First-principles data

1. NiPd3Zn12 (P4/mmm): r²SCAN reflectance (450 nm) 56 %, reflectance (550 nm) 55 %, reflectance (633 nm) 57 %, reflectance (650 nm) 61 %
2. Nb-W-Mo compound NbWMo₂ (No. 216): r²SCAN reflectance (450 nm) 60 %, reflectance (550 nm) 58 %, reflectance (633 nm) 60 %, reflectance (650 nm) 61 %
3. Sr-Mg-Ir compound SrMg₃Ir (No. 129): r²SCAN reflectance (450 nm) 47 %, reflectance (550 nm) 44 %, reflectance (633 nm) 40 %, reflectance (650 nm) 38 %
4. Th-Pd-Pt compound Th₄PdPt₃ (No. 25): r²SCAN reflectance (450 nm) 41 %, reflectance (550 nm) 50 %, reflectance (633 nm) 56 %, reflectance (650 nm) 57 %
5. ZrTaSn (P4/nmm): r²SCAN reflectance (450 nm) 48 %, reflectance (550 nm) 52 %, reflectance (633 nm) 49 %, reflectance (650 nm) 49 %
6. W2N3 (P63/mmc): r²SCAN+rVV10 reflectance (450 nm) 41 %, reflectance (550 nm) 34 %, reflectance (633 nm) 34 %, reflectance (650 nm) 34 %
7. Ag₃Te (silver telluride) (No. 221): r²SCAN reflectance (450 nm) 61 %, reflectance (550 nm) 58 %, reflectance (633 nm) 47 %, reflectance (650 nm) 45 %
8. Pt-Ag-Au compound PtAgAu₂ (No. 8): r²SCAN reflectance (450 nm) 53 %, reflectance (550 nm) 57 %, reflectance (633 nm) 62 %, reflectance (650 nm) 63 %